Computed values

InGaZnO4 in the amorphous state, Zn atom (neighbours O at 1.86, 1.87, 2.13 and 2.16 Å; nearest metal In at 2.87 Å; 2.88 Å from the defect) at an O vacancy holding two H (charge +1; as two H on metals; the missing O was bonded to 1 Ga and 2 Zn; nearest metals Zn at 1.7 Å, Zn at 2.6 Å, Ga at 3.5 Å, Zn at 3.5 Å and Zn at 3.5 Å); HSE06 on r2SCAN geometries (remark: a learned potential made the glass; this form is never the stable one in HSE06); spin-up minus spin-down s-electron count in the atomic PAW sphere -0.001 electrons; p component of the local spin magnetization in the PAW sphere 0.000 electrons; d spin density integrated over the atom's PAW sphere 0.003 electrons
CH2 adsorbate on the clean (111) surface of rhodium, coverage 1.01 per nm², reacted: split into CH (on Rh) and H (on Rh), 1 C-H bond opened; RPBE (remark: the same calculation in r2SCAN+rVV10 missed its lab check; other products may be lower); energy of reactive adsorption from the gas phase, negative for exothermic adsorption -4.32 eV
the aqueous cleavage of the Si-O bond of Si(OSiH3)2(OH)-OSiH3 (a cluster model of SiO2) by H3PO4 with H3O⁺, 3 further explicit waters, etchant at 1 mol/L, its parts already together, associative path; ωB97M-V/C-PCM//B3LYP-D4 (remark: this method missed its lab check; the change with temperature is unreliable); log10 k (Eyring, per bond, k in s⁻¹, 80 °C, 1 M preassociated etchant) -0.3; log10 k (Eyring, per bond, k in s⁻¹, 160 °C, 1 M preassociated etchant) 0.0
amorphous Al2O3 film surface with an areal OH density of 7.2/nm², reaction O-H* + MoCl5 → O-MoCl4* + HCl at a full inhibitor layer of ethanol (bound by EtOH + OH* → C2H5O* + H2O; 5.4 per nm²), less one molecule per cell,, 1.11 nm² surface unit cell; rev-vdW-DF2//r2SCAN+rVV10 (remark: not checked against measurements; one patch of a glass that a learned potential made; the slab has a lower form); overall reaction energy, separated reactants to separated products -0.44 eV